First-principles data

With MACE-MPA-0 (machine-learned potential), we obtain for PtNi4Si3 (R3, No. 146) a heat of formation of -0.5 eV/atom.